crystal & symmetry & case & functional & remark & theoretical band gap [eV] \\
\hline
(110)-oriented Co$_5$Mn$_3$Ni$_2$ surface & P4/mmm & t$_{film}$ = 6.9 Å & HSE & not the ground state & 0.00 \\
(101)-oriented Au$_2$SiTe$_4$ surface & I-42m & t$_{film}$ = 5.2 Å & HSE & - & 0.00 \\
CGa$_2$La$_2$Ru$_2$ & - & (100)-oriented slab, ≈13-Å-thick layer with the outermost Ga substituted by Si, indices in the ordered crystal's lattice basis & HSE12s+SOC & - & 0.00 \\
Mg$_3$Os$_6$Ta$_2$Ti & Cmmm & - & LDA (VWN) & - & 0.00 \\